Crystal; Functional; Remark; Result
surface-bound CHCHCHCHCC on silicon-terminated tetragonal WSi2(112); rev-vdW-DF2; the surface itself rearranges; "shortest C–Si bond length between adsorbate and surface 1.84 Å; shortest C–W bond length between adsorbate and surface 2.26 Å; maximum C-C bond length within the adsorbate 1.45 Å"
C2H4 adsorbate on Mo5Si3(110), Si-terminated; rev-vdW-DF2; -; "shortest C–Si bond length between adsorbate and surface 1.92 Å; internal C-H bond length of the adsorbate 1.10 Å; C-C bond length of the adsorbed species 1.55 Å"
CHCHCH adsorbed on the Si-terminated (10-11) surface of hexagonal MoSi2; rev-vdW-DF2; -; "shortest C–Si bond length between adsorbate and surface 1.86 Å; shortest C–Mo bond length between adsorbate and surface 2.38 Å; largest C-H bond length inside the adsorbate 1.10 Å; maximum C-C bond length within the adsorbate 1.44 Å"
CH3C(CH3)NCCH2 adsorbate on NiSi2(111), Si-terminated; rev-vdW-DF2; -; "shortest C–Si bond length between adsorbate and surface 1.94 Å; shortest C–Ni bond length between adsorbate and surface 2.04 Å; shortest N–Si bond length between adsorbate and surface 1.89 Å; maximum C-C bond length within the adsorbate 1.52 Å; largest C-N bond length inside the adsorbate 1.46 Å"